{"compound": "bare Cu(111)", "system": "reaction RuCp2 → C10H9Ru* + H* (by C-H scission; RuCp2 = bis(cyclopentadienyl)ruthenium), 0.88 nm² cell", "method": "r²SCAN+rVV10", "QTAIM charge of the reacting Cu atom at the transition state [e]": 0.15, "QTAIM charge of the reacting C atom at the transition state [e]": -0.22, "QTAIM charge of the reacting H atom at the transition state [e]": -0.01}